compound  space group  case  method  remark  result
hafnium zirconate  Pc  complex of yttrium replacing hafnium and tantalum replacing hafnium (Y_Hf–Ta_Hf), ordered alloy phase  r²SCAN  some electrons of Ta_Hf–Y_Hf(-4) may be the host's own; some electrons of Ta_Hf(-3) may be the host's own  binding energy (positive if they attract) (Ta_Hf(-3) + Y_Hf(-1) → Ta_Hf–Y_Hf(-4)) -0.28 eV
zircon-type hafnium orthosilicate  -  complex of a silicon-on-hafnium antisite and a silicon-on-hafnium antisite (Si_Hf–Si_Hf)  r²SCAN  Si_Hf–Si_Hf(+4) may not be converged; the host may rearrange around Si_Hf(+2)  binding energy (positive if they attract) (Si_Hf(+2) + Si_Hf(+2) → Si_Hf–Si_Hf(+4)) 0.80 eV
zinc-blende GaAs  F-43m  As on Ga's site next to Si on Ga's site  r²SCAN  -  binding energy (positive if they attract) (As_Ga(+2) + Si_Ga(+1) → As_Ga–Si_Ga(+3)) -0.53 eV; binding energy (positive if they attract) (As_Ga(+1) + Si_Ga(+1) → As_Ga–Si_Ga(+2)) -0.22 eV; binding energy (positive if they attract) (As_Ga(0) + Si_Ga(+1) → As_Ga–Si_Ga(+1)) 0.09 eV
tetragonal rutile stannic oxide  -  complex of zinc replacing tin and aluminum replacing tin (Zn_Sn–Al_Sn)  HSE06  the host may rearrange around Al_Sn–Zn_Sn(-1)  binding energy (positive if they attract) (Al_Sn(-1) + Zn_Sn(0) → Al_Sn–Zn_Sn(-1)) 0.95 eV